Relaxed structures from a DFT study of the reaction O-Ti(OiPr)3* + H2O → O-Ti(OH)(OiPr)2* + iPrOH (co-reactant's ligand exchange; following O-H* + Ti(OiPr)4 → O-Ti(OiPr)3* + iPrOH; the grafted Ti is bonded to two O of the surface) on hydroxylated monoclinic ZrO2(-111), with 4.5 bridging OH per nm²

They can include metastable forms, forms that only their symmetry keeps from distorting, and reference structures, such as a clean host or a free molecule. Many lattices were held, and may come from another functional. Learned potentials proposed many of the starting structures, and made any amorphous part.

A slab (6 C, 26 H, 81 O, 1 Ti and 36 Zr atoms), relaxed in r2SCAN+rVV10 with the first 45 atoms held:
150
Lattice="11.9703 0 0 -4.9808 11.1149 0 0 0 30" pbc="T T F"
H 0.136 2.003 6.001
H 6.455 5.707 6.001
H 0.808 9.414 6
H 7.439 2.711 6.131
H 1.79 6.416 6.131
H -3.862 10.115 6.135
O -0.314 2.757 6.399
O 6.005 6.461 6.4
O 0.357 10.167 6.4
O 7.946 3.331 6.665
O 2.297 7.037 6.664
O -3.355 10.739 6.665
O 10.665 0.424 7.316
O 5.014 4.129 7.315
O -0.636 7.834 7.316
O 4.149 0.677 7.63
O 8.146 0.699 7.563
Zr 9.684 2.355 7.648
O -1.501 4.382 7.631
O 2.496 4.404 7.561
Zr 4.033 6.059 7.648
O -3.155 8.109 7.562
O 4.819 8.087 7.63
Zr -1.617 9.764 7.648
Zr 3.741 2.632 8.046
Zr -1.91 6.337 8.046
Zr 4.411 10.042 8.046
Zr 6.226 0.108 8.101
Zr 0.575 3.813 8.1
Zr 6.894 7.518 8.101
O 1.751 2.014 8.175
O 8.07 5.719 8.178
O 2.42 9.424 8.178
Zr 0.501 0.4 8.405
Zr 6.821 4.106 8.405
Zr 1.17 7.811 8.405
O 5.89 2.14 8.743
O 0.24 5.845 8.743
O 6.559 9.55 8.743
O -0.659 2.231 9.026
O 5.661 5.936 9.027
O 0.01 9.641 9.027
O 8.57 3.07 9.241
O 2.919 6.775 9.241
O -2.731 10.48 9.241
O 3.795 3.009 9.982
O -1.86 6.698 9.995
O 4.47 10.432 9.992
O 6.689 0.187 10.319
O 1.022 3.903 10.31
O 7.354 7.593 10.332
O 0.241 0.315 10.547
O 6.571 4.021 10.543
O 0.913 7.725 10.546
Zr 5.564 2.025 10.84
Zr -0.093 5.735 10.845
Zr 6.217 9.453 10.877
O 4.252 0.467 11.038
O 4.917 7.873 11.026
O -1.408 4.167 11.066
Zr -0.272 2.332 11.163
Zr 6.041 6.039 11.166
Zr 0.394 9.748 11.168
Zr 8.615 3.539 11.285
Zr 2.969 7.262 11.258
Zr -2.681 10.959 11.254
O 9.748 1.733 11.448
O 4.083 5.443 11.394
O -1.567 9.128 11.397
Zr 8.45 0.147 11.604
Zr 2.774 3.872 11.571
Zr -2.88 7.564 11.591
O 1.796 1.874 11.859
O 8.099 5.549 11.925
O 2.455 9.289 11.897
O 7.297 1.988 12.103
O 1.642 5.696 12.11
O -3.995 9.403 12.113
O 4.568 2.967 12.41
O -1.1 6.607 12.451
O 5.21 10.297 12.47
O -0.196 2.808 13.188
O 6.09 6.492 13.199
O 0.414 10.155 13.189
O 3.313 7.332 13.389
O -2.317 11.066 13.393
O 8.92 3.63 13.531
O 8.142 0.062 13.724
O 2.45 3.746 13.673
O -3.223 7.454 13.693
Zr 1.536 1.757 14.009
Zr 2.165 9.187 14.028
Zr 7.823 5.484 14.069
O 0.238 0.171 14.235
Zr 2.146 5.79 14.324
O 0.941 7.589 14.349
Zr -3.572 9.489 14.328
Zr 7.656 2.018 14.365
Zr 4.557 3.238 14.362
Zr -1.066 6.999 14.387
O 5.686 1.421 14.516
Zr 5.258 10.672 14.502
O 6.595 3.85 14.573
Zr -1.221 3.664 14.754
O 0.195 5.213 14.829
O 4.18 5.214 14.797
Zr 4.96 7.252 14.769
O -1.488 8.928 14.815
O 6.474 8.883 14.79
Zr -0.706 10.95 14.774
O 9.809 1.652 14.999
O -2.333 5.492 15.119
O 3.968 9.121 15.064
O 3.295 1.776 15.156
O 0.478 2.55 15.701
O 6.654 6.309 15.796
O 1.091 10.094 15.754
O -2.712 10.557 16.023
O 3.02 6.819 16.054
H 1.609 10.808 16.167
H 6.363 5.512 16.258
H 1.803 0.2 16.398
O 7.677 1.561 16.427
H 0.931 3.015 16.411
H 2.554 7.572 16.437
O 10.08 3.397 16.814
O 5.233 10.96 16.757
Ti 9.345 1.564 16.987
H 5.723 9.018 17.105
H 9.754 4.142 17.326
H 3.284 9.391 17.566
C 5.378 9.874 17.698
H -4.562 10.405 18.197
C 4.044 9.535 18.338
C 6.457 10.225 18.704
O 9.195 1.69 18.782
H 4.129 8.612 18.919
H 6.651 2.298 19.005
H 3.719 10.338 19.003
H 11.155 0.001 19.27
H 6.599 9.397 19.406
H 6.897 0.76 19.841
C 7.08 1.837 19.898
C 8.574 2.111 19.974
H 8.734 3.199 20.062
H 6.57 2.23 20.782
H 9.1 0.346 21.098
C 9.233 1.43 21.162
H 10.304 1.645 21.185
H 8.788 1.777 22.098

A slab (6 C, 26 H, 81 O, 1 Ti and 36 Zr atoms), relaxed in r2SCAN+rVV10 with the first 45 atoms held:
150
Lattice="11.9703 0 0 -4.9808 11.1149 0 0 0 30" pbc="T T F"
H 0.136 2.003 6.001
H 6.455 5.707 6.001
H 0.808 9.414 6
H 7.439 2.711 6.131
H 1.79 6.416 6.131
H -3.862 10.115 6.135
O -0.314 2.757 6.399
O 6.005 6.461 6.4
O 0.357 10.167 6.4
O 7.946 3.331 6.665
O 2.297 7.037 6.664
O -3.355 10.739 6.665
O 10.665 0.424 7.316
O 5.014 4.129 7.315
O -0.636 7.834 7.316
O 4.149 0.677 7.63
O 8.146 0.699 7.563
Zr 9.684 2.355 7.648
O -1.501 4.382 7.631
O 2.496 4.404 7.561
Zr 4.033 6.059 7.648
O -3.155 8.109 7.562
O 4.819 8.087 7.63
Zr -1.617 9.764 7.648
Zr 3.741 2.632 8.046
Zr -1.91 6.337 8.046
Zr 4.411 10.042 8.046
Zr 6.226 0.108 8.101
Zr 0.575 3.813 8.1
Zr 6.894 7.518 8.101
O 1.751 2.014 8.175
O 8.07 5.719 8.178
O 2.42 9.424 8.178
Zr 0.501 0.4 8.405
Zr 6.821 4.106 8.405
Zr 1.17 7.811 8.405
O 5.89 2.14 8.743
O 0.24 5.845 8.743
O 6.559 9.55 8.743
O -0.659 2.231 9.026
O 5.661 5.936 9.027
O 0.01 9.641 9.027
O 8.57 3.07 9.241
O 2.919 6.775 9.241
O -2.731 10.48 9.241
O 3.795 3.008 9.982
O -1.861 6.698 9.995
O 4.47 10.432 9.993
O 6.689 0.187 10.319
O 1.021 3.903 10.31
O 7.354 7.594 10.332
O 0.241 0.314 10.547
O 6.571 4.021 10.544
O 0.913 7.725 10.546
Zr 5.564 2.025 10.84
Zr -0.094 5.735 10.845
Zr 6.217 9.453 10.877
O 4.252 0.467 11.039
O 4.917 7.873 11.027
O -1.408 4.167 11.067
Zr -0.272 2.332 11.163
Zr 6.041 6.039 11.167
Zr 0.394 9.747 11.167
Zr 8.615 3.539 11.285
Zr 2.969 7.262 11.258
Zr -2.68 10.959 11.254
O 9.748 1.733 11.449
O 4.083 5.443 11.395
O -1.568 9.128 11.398
Zr 8.45 0.146 11.604
Zr 2.774 3.873 11.57
Zr -2.88 7.564 11.592
O 1.796 1.874 11.859
O 8.099 5.549 11.926
O 2.455 9.288 11.897
O 7.297 1.988 12.102
O 1.642 5.697 12.111
O -3.995 9.403 12.115
O 4.568 2.969 12.409
O -1.1 6.607 12.451
O 5.21 10.297 12.471
O -0.198 2.806 13.189
O 6.089 6.489 13.199
O 0.414 10.152 13.189
O 3.314 7.333 13.389
O -2.317 11.067 13.392
O 8.92 3.631 13.531
O 8.142 0.061 13.722
O 2.449 3.746 13.672
O -3.224 7.453 13.694
Zr 1.536 1.758 14.009
Zr 2.164 9.188 14.028
Zr 7.822 5.484 14.069
O 0.239 0.171 14.237
Zr 2.148 5.791 14.323
Zr -3.572 9.489 14.327
Zr 7.656 2.018 14.363
Zr 4.557 3.237 14.362
Zr -1.066 6.998 14.387
O 0.942 7.589 14.356
O 5.685 1.421 14.513
Zr 5.258 10.671 14.503
O 6.595 3.849 14.577
Zr -1.22 3.664 14.755
O 0.196 5.213 14.829
O 4.179 5.213 14.796
Zr 4.959 7.253 14.771
O -1.489 8.928 14.815
O 6.474 8.883 14.793
Zr -0.707 10.95 14.774
O 9.808 1.652 14.997
O -2.332 5.492 15.121
O 3.967 9.122 15.066
O 3.294 1.777 15.157
O 0.479 2.549 15.701
O 6.653 6.308 15.797
O 1.09 10.096 15.754
O -2.704 10.559 16.022
O 3.031 6.821 16.054
H 1.608 10.813 16.162
H 6.361 5.509 16.255
H 1.815 0.204 16.396
O 7.675 1.556 16.42
H 0.931 3.01 16.413
H 2.571 7.58 16.436
O 10.084 3.394 16.816
O 5.234 10.962 16.757
Ti 9.342 1.565 16.983
H 5.718 9.02 17.111
H 9.761 4.135 17.336
H 3.274 9.443 17.601
C 5.381 9.881 17.703
H -4.555 10.413 18.188
C 4.054 9.547 18.359
C 6.467 10.231 18.701
O 9.175 1.663 18.777
H 4.133 8.604 18.907
H 6.594 2.285 19.011
H 3.762 10.333 19.06
H 11.168 0.008 19.268
H 6.614 9.404 19.401
H 8.302 4.104 19.503
H 6.864 0.643 19.607
C 7.022 1.7 19.83
C 8.505 2.008 19.965
C 8.76 3.476 20.274
H 9.833 3.682 20.304
H 8.933 1.395 20.774
H 6.493 1.944 20.755
H 8.325 3.752 21.237

A slab (6 C, 26 H, 81 O, 1 Ti and 36 Zr atoms), relaxed in r2SCAN+rVV10 with the first 45 atoms held:
150
Lattice="11.9703 0 0 -4.9808 11.1149 0 0 0 30" pbc="T T F"
H 0.136 2.003 6.001
H 6.455 5.707 6.001
H 0.808 9.414 6
H 7.439 2.711 6.131
H 1.79 6.416 6.131
H -3.862 10.115 6.135
O -0.314 2.757 6.399
O 6.005 6.461 6.4
O 0.357 10.167 6.4
O 7.946 3.331 6.665
O 2.297 7.037 6.664
O -3.355 10.739 6.665
O 10.665 0.424 7.316
O 5.014 4.129 7.315
O -0.636 7.834 7.316
O 4.149 0.677 7.63
O 8.146 0.699 7.563
Zr 9.684 2.355 7.648
O -1.501 4.382 7.631
O 2.496 4.404 7.561
Zr 4.033 6.059 7.648
O -3.155 8.109 7.562
O 4.819 8.087 7.63
Zr -1.617 9.764 7.648
Zr 3.741 2.632 8.046
Zr -1.91 6.337 8.046
Zr 4.411 10.042 8.046
Zr 6.226 0.108 8.101
Zr 0.575 3.813 8.1
Zr 6.894 7.518 8.101
O 1.751 2.014 8.175
O 8.07 5.719 8.178
O 2.42 9.424 8.178
Zr 0.501 0.4 8.405
Zr 6.821 4.106 8.405
Zr 1.17 7.811 8.405
O 5.89 2.14 8.743
O 0.24 5.845 8.743
O 6.559 9.55 8.743
O -0.659 2.231 9.026
O 5.661 5.936 9.027
O 0.01 9.641 9.027
O 8.57 3.07 9.241
O 2.919 6.775 9.241
O -2.731 10.48 9.241
O 3.794 3.01 9.982
O -1.858 6.701 9.995
O 4.471 10.435 9.991
O 6.688 0.186 10.318
O 1.023 3.905 10.311
O 7.354 7.594 10.33
O 0.24 0.316 10.547
O 6.571 4.022 10.544
O 0.915 7.725 10.547
Zr 5.562 2.026 10.839
Zr -0.092 5.737 10.845
Zr 6.218 9.453 10.875
O 4.252 0.467 11.039
O 4.916 7.874 11.021
O -1.408 4.168 11.059
Zr -0.274 2.335 11.164
Zr 6.041 6.041 11.165
Zr 0.395 9.748 11.169
Zr 8.616 3.541 11.284
Zr 2.97 7.264 11.259
Zr -2.682 10.959 11.254
O 4.082 5.446 11.398
O -1.566 9.129 11.397
O 9.749 1.733 11.452
Zr 8.45 0.144 11.602
Zr 2.774 3.875 11.572
Zr -2.879 7.566 11.591
O 1.793 1.875 11.859
O 8.099 5.553 11.92
O 2.456 9.29 11.899
O 7.296 1.986 12.099
O 1.643 5.699 12.114
O -3.995 9.403 12.111
O 4.566 2.967 12.408
O -1.097 6.607 12.451
O 5.206 10.289 12.468
O -0.197 2.826 13.19
O 6.089 6.497 13.196
O 0.417 10.154 13.191
O 3.319 7.344 13.394
O -2.316 11.064 13.391
O 8.917 3.634 13.519
O 8.146 0.062 13.726
O 2.45 3.748 13.674
O -3.222 7.455 13.693
Zr 1.539 1.757 14.006
Zr 2.169 9.19 14.033
Zr 7.823 5.485 14.059
O 0.235 0.175 14.219
Zr 7.655 2.027 14.349
Zr 2.148 5.793 14.33
O 0.944 7.59 14.347
Zr -3.574 9.488 14.329
Zr 4.556 3.239 14.361
Zr -1.063 6.999 14.386
O 5.685 1.422 14.511
Zr 5.26 10.671 14.498
O 6.591 3.854 14.556
Zr -1.222 3.653 14.765
O 4.179 5.216 14.8
Zr 4.962 7.258 14.775
O -1.487 8.927 14.816
O 6.47 8.884 14.79
Zr -0.707 10.951 14.772
O 0.203 5.214 14.864
O 9.8 1.676 14.983
O -2.327 5.482 15.098
O 3.966 9.131 15.097
O 3.295 1.776 15.154
O 0.5 2.554 15.702
O 6.653 6.302 15.791
O 1.087 10.098 15.758
O -2.72 10.554 16.016
O 3.023 6.826 16.058
H 6.353 5.502 16.242
H 1.606 10.816 16.16
H 1.778 0.177 16.411
O 7.673 1.608 16.419
H 0.995 3.053 16.358
H 2.565 7.589 16.433
O 5.314 11.035 16.707
O 10.103 3.39 16.882
Ti 9.338 1.607 16.982
H -1.189 5.247 17.376
H 5.24 10.332 17.358
H 8.352 5.321 17.523
C -1.699 4.418 17.884
C 8.913 4.892 18.356
H 0.142 3.552 18.615
H 2.673 10.227 18.61
O 9.053 1.354 18.762
H 8.349 4.056 18.783
C -0.817 3.903 19.005
H 7.043 1.457 19.101
H 9.025 5.661 19.125
H -1.302 3.075 19.528
C 7.941 1.026 19.573
C 2.808 10.629 19.619
H -0.619 4.705 19.722
H 3.7 10.175 20.063
H 1.939 10.344 20.218
H 8.26 2.711 20.886
C 8.129 1.628 20.954
H 9.017 1.203 21.431
H 7.261 1.423 21.586

A slab (6 C, 26 H, 81 O, 1 Ti and 36 Zr atoms), relaxed in r2SCAN+rVV10 with the first 45 atoms held:
150
Lattice="11.9703 0 0 -4.9808 11.1149 0 0 0 30" pbc="T T F"
H 0.136 2.003 6.001
H 6.455 5.707 6.001
H 0.808 9.414 6
H 7.439 2.71 6.131
H 1.79 6.416 6.131
H -3.862 10.115 6.135
O -0.314 2.757 6.399
O 6.005 6.461 6.4
O 0.357 10.167 6.4
O 7.946 3.331 6.665
O 2.297 7.037 6.664
O -3.355 10.739 6.665
O 10.665 0.424 7.316
O 5.014 4.129 7.315
O -0.636 7.834 7.316
O 4.15 0.677 7.63
O 8.146 0.699 7.563
Zr 9.684 2.355 7.648
O -1.501 4.382 7.631
O 2.496 4.404 7.561
Zr 4.033 6.059 7.648
O -3.154 8.109 7.562
O 4.819 8.087 7.63
Zr -1.617 9.764 7.648
Zr 3.741 2.632 8.046
Zr -1.91 6.337 8.046
Zr 4.411 10.042 8.046
Zr 6.226 0.108 8.101
Zr 0.575 3.813 8.1
Zr 6.894 7.518 8.101
O 1.75 2.014 8.175
O 8.07 5.719 8.178
O 2.42 9.424 8.178
Zr 0.501 0.4 8.405
Zr 6.821 4.106 8.405
Zr 1.17 7.811 8.405
O 5.89 2.14 8.743
O 0.24 5.845 8.743
O 6.559 9.55 8.743
O -0.659 2.231 9.026
O 5.661 5.936 9.027
O 0.01 9.641 9.027
O 8.57 3.07 9.241
O 2.919 6.775 9.241
O -2.731 10.48 9.24
O 3.795 3.009 9.982
O -1.861 6.698 9.995
O 4.47 10.431 9.993
O 6.688 0.187 10.319
O 1.021 3.903 10.31
O 7.354 7.594 10.333
O 0.241 0.314 10.546
O 6.571 4.021 10.544
O 0.913 7.725 10.546
Zr 5.564 2.025 10.84
Zr -0.094 5.736 10.845
Zr 6.217 9.453 10.878
O 4.252 0.467 11.039
O 4.917 7.873 11.027
O -1.408 4.167 11.067
Zr -0.273 2.332 11.163
Zr 6.041 6.039 11.167
Zr 0.394 9.747 11.168
Zr 8.615 3.539 11.286
Zr 2.969 7.262 11.257
Zr -2.681 10.959 11.255
O 9.748 1.733 11.448
O 4.083 5.443 11.395
O -1.568 9.129 11.397
Zr 8.45 0.146 11.604
Zr 2.773 3.873 11.571
Zr -2.88 7.564 11.593
O 1.795 1.874 11.858
O 8.099 5.549 11.926
O 2.455 9.289 11.897
O 7.296 1.988 12.103
O 1.642 5.697 12.11
O -3.995 9.404 12.115
O 4.567 2.968 12.409
O -1.1 6.608 12.451
O 5.211 10.298 12.472
O -0.198 2.805 13.188
O 6.089 6.49 13.2
O 0.413 10.151 13.19
O 3.313 7.333 13.389
O -2.317 11.067 13.393
O 8.918 3.63 13.53
O 8.141 0.061 13.723
O 2.448 3.746 13.672
O -3.225 7.453 13.694
Zr 1.535 1.758 14.009
Zr 2.164 9.188 14.028
Zr 7.821 5.484 14.069
O 0.24 0.171 14.241
Zr 2.147 5.791 14.324
Zr -3.572 9.489 14.328
Zr 7.654 2.017 14.363
Zr 4.556 3.237 14.362
Zr -1.066 6.998 14.387
O 0.942 7.589 14.357
O 5.683 1.421 14.514
Zr 5.258 10.671 14.505
O 6.594 3.849 14.576
Zr -1.223 3.663 14.754
O 0.195 5.213 14.829
O 4.178 5.213 14.797
Zr 4.958 7.252 14.772
O -1.489 8.927 14.814
O 6.475 8.884 14.795
Zr -0.708 10.95 14.776
O 9.807 1.652 14.998
O -2.333 5.491 15.12
O 3.967 9.121 15.067
O 3.293 1.778 15.158
O 0.477 2.551 15.701
O 6.654 6.309 15.797
O 1.089 10.096 15.755
O -2.699 10.56 16.023
O 3.029 6.821 16.054
H 1.607 10.81 16.166
H 6.367 5.515 16.265
H 1.823 0.207 16.397
O 7.673 1.561 16.424
H 0.931 3.018 16.408
H 2.567 7.578 16.435
O 10.078 3.399 16.813
O 5.229 10.964 16.763
Ti 9.341 1.567 16.987
H 5.724 9.024 17.118
H 9.744 4.146 17.317
H 3.283 9.397 17.58
C 5.377 9.882 17.708
H -4.566 10.424 18.207
C 4.044 9.542 18.35
C 6.454 10.238 18.714
O 9.179 1.703 18.781
H 4.131 8.619 18.93
H 6.616 2.259 18.962
H 3.721 10.344 19.017
H 11.146 0.014 19.279
H 6.6 9.412 19.416
H 6.895 0.746 19.834
C 7.048 1.829 19.868
C 8.533 2.144 19.953
H 8.664 3.238 20.009
H 6.519 2.226 20.739
H 9.087 0.427 21.137
C 9.196 1.515 21.167
H 10.261 1.754 21.19
H 8.736 1.882 22.088

A slab (6 C, 26 H, 81 O, 1 Ti and 36 Zr atoms), relaxed in r2SCAN+rVV10 with the first 45 atoms held:
150
Lattice="11.9703 0 0 -4.9808 11.1149 0 0 0 30" pbc="T T F"
H 0.136 2.003 6.001
H 6.455 5.707 6.001
H 0.808 9.414 6
H 7.439 2.711 6.131
H 1.79 6.416 6.131
H -3.862 10.115 6.135
O -0.314 2.757 6.399
O 6.005 6.461 6.4
O 0.357 10.167 6.4
O 7.946 3.331 6.665
O 2.297 7.037 6.664
O -3.355 10.739 6.665
O 10.665 0.424 7.316
O 5.014 4.129 7.315
O -0.636 7.834 7.316
O 4.149 0.677 7.63
O 8.146 0.699 7.563
Zr 9.684 2.355 7.648
O -1.501 4.382 7.631
O 2.496 4.404 7.561
Zr 4.033 6.059 7.648
O -3.155 8.109 7.562
O 4.819 8.087 7.63
Zr -1.617 9.764 7.648
Zr 3.741 2.632 8.046
Zr -1.91 6.337 8.046
Zr 4.411 10.042 8.046
Zr 6.226 0.108 8.101
Zr 0.575 3.813 8.1
Zr 6.894 7.518 8.101
O 1.751 2.014 8.175
O 8.07 5.719 8.178
O 2.42 9.424 8.178
Zr 0.501 0.4 8.405
Zr 6.821 4.106 8.405
Zr 1.17 7.811 8.405
O 5.89 2.14 8.743
O 0.24 5.845 8.743
O 6.559 9.55 8.743
O -0.659 2.231 9.026
O 5.661 5.936 9.027
O 0.01 9.641 9.027
O 8.57 3.07 9.241
O 2.919 6.775 9.241
O -2.731 10.48 9.241
O 3.795 3.008 9.981
O -1.861 6.698 9.994
O 4.469 10.433 9.993
O 6.689 0.186 10.319
O 1.02 3.902 10.31
O 7.353 7.593 10.332
O 0.241 0.316 10.547
O 6.571 4.02 10.544
O 0.915 7.727 10.546
Zr 5.566 2.025 10.84
Zr -0.093 5.735 10.842
Zr 6.216 9.455 10.877
O 4.252 0.467 11.038
O 4.917 7.874 11.025
O -1.407 4.167 11.071
Zr -0.274 2.335 11.17
Zr 6.042 6.038 11.164
Zr 0.394 9.749 11.167
Zr 8.616 3.535 11.289
Zr 2.97 7.263 11.257
Zr -2.681 10.961 11.253
O 9.749 1.732 11.45
O 4.084 5.443 11.394
O -1.568 9.131 11.396
Zr 8.451 0.147 11.608
Zr 2.774 3.873 11.568
Zr -2.88 7.567 11.589
O 1.791 1.877 11.86
O 8.103 5.545 11.924
O 2.456 9.292 11.901
O 7.296 1.985 12.102
O 1.642 5.697 12.106
O -3.995 9.406 12.114
O 4.567 2.965 12.408
O -1.096 6.617 12.442
O 5.211 10.298 12.471
O -0.207 2.805 13.206
O 6.09 6.49 13.195
O 0.415 10.156 13.19
O 3.313 7.329 13.385
O -2.317 11.067 13.392
O 8.923 3.617 13.54
O 8.155 0.071 13.734
O 2.452 3.746 13.668
O -3.223 7.453 13.689
Zr 1.538 1.759 14.007
Zr 2.164 9.188 14.028
Zr 7.825 5.478 14.061
O 0.241 0.173 14.247
Zr 2.15 5.79 14.318
Zr -3.568 9.488 14.325
Zr 7.653 2.023 14.377
Zr 4.557 3.237 14.36
Zr -1.063 6.998 14.376
O 0.944 7.59 14.355
O 5.687 1.422 14.521
Zr 5.264 10.665 14.507
O 6.591 3.852 14.563
Zr -1.213 3.663 14.794
O 0.199 5.21 14.815
O 4.18 5.212 14.795
Zr 4.959 7.246 14.766
O -1.488 8.926 14.812
O 6.475 8.884 14.785
Zr -0.707 10.95 14.776
O 9.822 1.666 15.039
O -2.326 5.486 15.095
O 3.968 9.114 15.055
O 3.296 1.776 15.156
O 0.516 2.562 15.711
O 6.663 6.315 15.785
O 1.089 10.093 15.754
O -2.697 10.558 16.021
O 3.023 6.814 16.054
H 1.602 10.802 16.178
H 6.397 5.532 16.285
H 1.823 0.208 16.39
O 7.679 1.595 16.439
H 1.006 3.02 16.4
H 2.561 7.57 16.436
O 5.213 10.934 16.744
O 10.121 3.39 16.907
Ti 9.352 1.569 16.979
H 5.608 8.964 17.045
H -1.004 6.078 17.19
H 8.512 5.557 17.407
H 3.213 9.439 17.589
H 0.212 4.898 17.708
C 5.327 9.827 17.662
C -0.761 5.332 17.949
C -1.847 4.278 18.051
H -4.569 10.243 18.081
C 8.747 4.887 18.237
H 7.988 4.102 18.299
C 4.003 9.529 18.34
C 6.469 10.078 18.627
O 9.27 1.546 18.809
H -1.622 3.644 18.916
H -0.673 5.848 18.909
H 4.068 8.582 18.883
H 3.727 10.32 19.039
H 8.716 5.465 19.166
H 6.605 9.21 19.279
H 6.268 10.949 19.256
H 9.805 1.53 19.602
